First-principles data

Q: What does PBEsol on HSE06 geometries give for Zn on a lattice site in Si-I (charge -1, spin 1/2, about Cs symmetry, nucleus: Si with 3 Si at 2.34 to 2.35 Å and 1 Zn at 2.50 Å, with the most spin) (remark: the isotropic part lacks core polarization)?
A: The isotropic ²⁹Si hyperfine coupling a is -90.4 MHz and the axial ²⁹Si hyperfine coupling b (A∥ = a + 2b) is -26.1 MHz.